Calculations on a tetragonal K₂PdCl₄ (001)/SiO₂ (001) [P4₁2₁2] junction with r2SCAN+rVV10 with HSE06 band edges yield a valence-band offset (K₂PdCl₄ minus SiO₂) of 1.94 eV and a conduction-band offset (K₂PdCl₄ minus SiO₂) of -2.57 eV.